Simulation summary

At the r²SCAN level, Ca2Rh3IrGa4 intermetallic [No. 115] shows an unscreened free-electron (Drude) plasma energy of 3.69 eV, a minimum Drude plasma frequency over polarization directions of 2.61 eV, a lowest volume plasmon energy E_p of 13.25 eV, a localized surface plasmon resonance quality factor −ε_1/ε_2 at 633 nm of 0.41, a solar absorptance α_s (opaque) of 37 % and a T_lum (film thickness 10 nm) of 27 %.

At the r²SCAN level, Ag2CdSiSe2S2 [No. 42] shows a main component V_zz of the EFG tensor at Ag of 4.77 ×10²¹ V/m², an EFG asymmetry parameter η at the Ag site of 0.80, a main component V_zz of the EFG tensor at Cd of 8.70 ×10²¹ V/m², an EFG asymmetry parameter η at the Cd site of 0.23, a main component V_zz of the EFG tensor at Si of 0.51 ×10²¹ V/m² and an EFG asymmetry parameter η at the Si site of 0.71.

At the r2SCAN+U shifted to the HSE06 gap level, CaFeZrNbO7 [Cc] shows a n_∞ of 2.14, an electronic part of the relative permittivity (ε_el) of 4.56, an optical constant n at 589 nm of 2.20, a birefringence in the long-wavelength limit of 0.080, a refractive-index anisotropy at 589 nm of 0.087 and a V-number of 23.

According to r²SCAN, ZrNb2Ga4 intermetallic [No. 139] has a Zr 4d orbital occupancy per atom of 3.0, a mean energy of the filled zirconium 4d states measured from the Fermi level of -1.91 eV, a Nb 4d orbital occupancy per atom of 4.4, a mean energy of the filled niobium 4d states measured from the Fermi level of -2.32 eV, a Ga 4s orbital occupancy per atom of 1.0 and a mean energy of the filled gallium 4s states measured from the Fermi level of -7.22 eV.